First-principles data

[r2SCAN+rVV10] chlorinated (-111) face of monoclinic-phase HfO2 with 2.3 singly coordinated and 6.9 bridging Cl ligands per nm², tetrakis(dimethylamido)hafnium adsorbed, supercell area of 1.31 nm² (remark: includes the strain of a crowded layer): minimum H(molecule)–Cl(surface) distance = 2.72 angstrom, net charge of the adsorbed molecule by Bader charge analysis = 0.04 e